C8H17NO2 (P21) | r²SCAN+rVV10 shifted to the HSE06 gap | onset of direct absorption at 1 per μm 6.85 eV | calculated onset above band gap 0.13 eV | onset of direct absorption at 10 per μm 7.64 eV | direct absorption at 589 nm 0.00 per μm | efficiency of an ideal solar cell 0.5 μm thick by direct absorption 0.0 %
Sr2UO5 (P21/c) | r²SCAN shifted to the HSE06 gap+SOC | onset of direct absorption at 1 per μm 3.91 eV | calculated onset above band gap 0.15 eV | onset of direct absorption at 10 per μm 5.05 eV | direct absorption at 589 nm 0.00 per μm | efficiency of an ideal solar cell 0.5 μm thick by direct absorption 0.2 %
KThO(AsO4) (C2/c) | r²SCAN shifted to the HSE06 gap | onset of direct absorption at 1 per μm 6.40 eV | calculated onset above band gap 1.84 eV | onset of direct absorption at 10 per μm 6.93 eV | direct absorption at 589 nm 0.00 per μm | efficiency of an ideal solar cell 0.5 μm thick by direct absorption 0.0 %
SrBi2SnO6 (R3) | r²SCAN shifted to the HSE06 gap+SOC | onset of direct absorption at 1 per μm 3.54 eV | calculated onset above band gap 0.01 eV | onset of direct absorption at 10 per μm 3.59 eV | direct absorption at 589 nm 0.00 per μm | efficiency of an ideal solar cell 0.5 μm thick by direct absorption 1.1 %
YAcBi2O6 (R3) | r²SCAN shifted to the HSE06 gap | onset of direct absorption at 1 per μm 4.34 eV | calculated onset above band gap 0.11 eV | onset of direct absorption at 10 per μm 4.43 eV | direct absorption at 589 nm 0.00 per μm | efficiency of an ideal solar cell 0.5 μm thick by direct absorption 0.0 %
C12H26Cl2N6O12Pd (P-1) | r²SCAN+rVV10 shifted to the HSE06 gap | onset of direct absorption at 1 per μm 4.92 eV | calculated onset above band gap 0.92 eV | onset of direct absorption at 10 per μm 6.57 eV | direct absorption at 589 nm 0.00 per μm | efficiency of an ideal solar cell 0.5 μm thick by direct absorption 0.0 %
C9H14GdN3O10 (P-1) | r²SCAN+rVV10 shifted to the HSE06 gap | onset of direct absorption at 1 per μm 6.37 eV | calculated onset above band gap 0.08 eV | onset of direct absorption at 10 per μm 6.78 eV | direct absorption at 589 nm 0.00 per μm | efficiency of an ideal solar cell 0.5 μm thick by direct absorption 0.0 %
NaYSi2O6 (C2/c) | r²SCAN shifted to the HSE06 gap | onset of direct absorption at 1 per μm 7.26 eV | calculated onset above band gap 0.51 eV | onset of direct absorption at 10 per μm 8.12 eV | direct absorption at 589 nm 0.00 per μm | efficiency of an ideal solar cell 0.5 μm thick by direct absorption 0.0 %
KLiMnS2 (I-4m2) | r²SCAN shifted to the HSE06 gap | onset of direct absorption at 1 per μm 3.92 eV | calculated onset above band gap 0.43 eV | onset of direct absorption at 10 per μm 4.25 eV | direct absorption at 589 nm 0.00 per μm | efficiency of an ideal solar cell 0.5 μm thick by direct absorption 0.1 %
K2Sn(SO4)2 (R-3m) | r²SCAN shifted to the HSE06 gap | onset of direct absorption at 1 per μm 5.44 eV | calculated onset above band gap 0.20 eV | onset of direct absorption at 10 per μm 5.46 eV | direct absorption at 589 nm 0.00 per μm | efficiency of an ideal solar cell 0.5 μm thick by direct absorption 0.0 %
Cs2HfCl4F2 (C2/m) | r²SCAN+rVV10 shifted to the HSE06 gap | onset of direct absorption at 1 per μm 5.99 eV | calculated onset above band gap 0.28 eV | onset of direct absorption at 10 per μm 6.05 eV | direct absorption at 589 nm 0.00 per μm | efficiency of an ideal solar cell 0.5 μm thick by direct absorption 0.0 %
Cs3ZrF7 (Cm) | r²SCAN shifted to the HSE06 gap | onset of direct absorption at 1 per μm 8.31 eV | calculated onset above band gap 0.66 eV | onset of direct absorption at 10 per μm 8.79 eV | direct absorption at 589 nm 0.00 per μm | efficiency of an ideal solar cell 0.5 μm thick by direct absorption 0.0 %
NiIn2GeO6 (R3) | r²SCAN+U shifted to the HSE06 gap | onset of direct absorption at 1 per μm 3.88 eV | calculated onset above band gap 0.65 eV | onset of direct absorption at 10 per μm 4.73 eV | direct absorption at 589 nm 0.00 per μm | efficiency of an ideal solar cell 0.5 μm thick by direct absorption 0.5 %
ordered CsI0.6Br0.4 (C2/m) | r²SCAN shifted to the HSE06 gap+SOC | onset of direct absorption at 1 per μm 4.76 eV | calculated onset above band gap 0.10 eV | onset of direct absorption at 10 per μm 5.42 eV | direct absorption at 589 nm 0.00 per μm | efficiency of an ideal solar cell 0.5 μm thick by direct absorption 0.0 %
C16H12N2OS (P-1) | r²SCAN+rVV10 shifted to the HSE06 gap | onset of direct absorption at 1 per μm 3.64 eV | calculated onset above band gap 0.03 eV | onset of direct absorption at 10 per μm 3.71 eV | direct absorption at 589 nm 0.00 per μm | efficiency of an ideal solar cell 0.5 μm thick by direct absorption 0.7 %
ordered Hg0.5Zn0.5Br2 (I41/a) | r²SCAN+rVV10 shifted to the HSE06 gap | onset of direct absorption at 1 per μm 3.07 eV | calculated onset above band gap 0.03 eV | onset of direct absorption at 10 per μm 3.90 eV | direct absorption at 589 nm 0.00 per μm | efficiency of an ideal solar cell 0.5 μm thick by direct absorption 3.7 %
Cs4HClF2 (P2/m) | r²SCAN+rVV10 shifted to the HSE06 gap | onset of direct absorption at 1 per μm 4.65 eV | calculated onset above band gap 0.27 eV | onset of direct absorption at 10 per μm 4.96 eV | direct absorption at 589 nm 0.00 per μm | efficiency of an ideal solar cell 0.5 μm thick by direct absorption 0.0 %
Rb2AgCuCl4 (Fddd) | r²SCAN+rVV10 shifted to the HSE06 gap | onset of direct absorption at 1 per μm 3.94 eV | calculated onset above band gap 0.41 eV | onset of direct absorption at 10 per μm 5.97 eV | direct absorption at 589 nm 0.00 per μm | efficiency of an ideal solar cell 0.5 μm thick by direct absorption 0.2 %
C14H13BrO4 (P-1) | r²SCAN+rVV10 shifted to the HSE06 gap | onset of direct absorption at 1 per μm 4.00 eV | calculated onset above band gap 0.04 eV | onset of direct absorption at 10 per μm 4.03 eV | direct absorption at 589 nm 0.00 per μm | efficiency of an ideal solar cell 0.5 μm thick by direct absorption 0.0 %
Ba2NpHfO6 (C2/m) | r²SCAN shifted to the HSE06 gap | onset of direct absorption at 1 per μm 4.07 eV | calculated onset above band gap 0.33 eV | onset of direct absorption at 10 per μm 4.88 eV | direct absorption at 589 nm 0.00 per μm | efficiency of an ideal solar cell 0.5 μm thick by direct absorption 0.1 %
K3Sn(HF2)F6 (C2/c) | r²SCAN shifted to the HSE06 gap | onset of direct absorption at 1 per μm 8.24 eV | calculated onset above band gap 0.43 eV | onset of direct absorption at 10 per μm 8.80 eV | direct absorption at 589 nm 0.00 per μm | efficiency of an ideal solar cell 0.5 μm thick by direct absorption 0.0 %
C6H5N5 (P-1) | r²SCAN+rVV10 shifted to the HSE06 gap | onset of direct absorption at 1 per μm 4.89 eV | calculated onset above band gap 0.05 eV | onset of direct absorption at 10 per μm 4.97 eV | direct absorption at 589 nm 0.00 per μm | efficiency of an ideal solar cell 0.5 μm thick by direct absorption 0.0 %
BaBiIO6 (P312) | r²SCAN shifted to the HSE06 gap+SOC | onset of direct absorption at 1 per μm 3.86 eV | calculated onset above band gap 0.05 eV | onset of direct absorption at 10 per μm 4.11 eV | direct absorption at 589 nm 0.00 per μm | efficiency of an ideal solar cell 0.5 μm thick by direct absorption 0.1 %
K3PbMn2Cl9 (P-3m1) | r²SCAN+U+rVV10 shifted to the HSE06 gap | onset of direct absorption at 1 per μm 4.65 eV | calculated onset above band gap 0.08 eV | onset of direct absorption at 10 per μm 4.76 eV | direct absorption at 589 nm 0.00 per μm | efficiency of an ideal solar cell 0.5 μm thick by direct absorption 0.0 %